formula	space group	system	theory	remark	result
hexagonal ThZn2	P6/mmm	under +2.4% shear between [1-100] and [11-20]	WC	-	mean density of states in a window of roughly ±0.2 eV centred on EF 1.099 states/eV per atom
SnSi3C2Ge2	Cmm2	-	r2SCAN	-	volume per atom 16.3 Å³/atom
hexagonal BaAlSi	P-6m2	biaxially strained by -1.5% in the (0001) plane, cell otherwise fixed	r2SCAN	-	mean density of states in a window of roughly ±0.2 eV centred on EF 0.465 states/eV per atom; mean Fermi velocity ⟨vF⟩ 4.871 10⁵ m/s; total energy per atom referenced to zero strain 6.515 meV/atom; average in-plane normal stress (+ tensile, − compressive) -2.505 GPa
monoclinic SnGeSi4O12	C2	-	PBEsol	-	smallest first-neighbour distance of germanium 1.741 Å; longest Ge–neighbour distance in the first coordination sphere 1.741 Å
tetragonal KNaTa2O6	P4/mmm	under biaxial strain of -1.2% in the (110) plane	PBE0@PBE	-	theoretical smallest valence-to-conduction band gap at the same k-point 4.839 eV
trigonal Sn5Si3	P3m1	under biaxial strain of +1.5% in the (0001) plane	MACE-MPA-0 (machine-learned potential)	-	volume per atom 30.0 Å³/atom
orthorhombic Ba3ZrTi2O9	Pmm2	ε_[001] = +2%, uniaxial	PBEsol	-	electron effective mass m* 0.71 m0
monoclinic ZnCdIn4Se8	C2	+1% strain along [001], no Poisson relaxation	r2SCAN	-	direction-averaged hole mass mh (harmonic mean) 0.359 m0; total energy per atom referenced to zero strain 0.447 meV/atom; axial stress under uniaxial loading (tensile positive) 0.605 GPa
triclinic Bi3AsO7	P-1	under biaxial strain of +1% in the (001) plane	PBE	doubtful	direction-averaged hole mass mh (harmonic mean) 1.847 m0
cubic Y4MgZnS8	F-43m	ε_[111] = +1.5%, uniaxial	r2SCAN	-	total energy per atom referenced to zero strain 1.457 meV/atom; axial stress under uniaxial loading (tensile positive) 1.326 GPa
rhombohedral MgGeN2 (magnesium germanium nitride)	R-3m	-	PBEsol	-	compression modulus 199 GPa
LuScTi2O7	C2/c	-	HSE06	-	theoretical energy gap 5.37 eV